Q: What does revTPSS give for YLuTa2O8 (I-4)?
A: The electron band mass is 1.91 m0.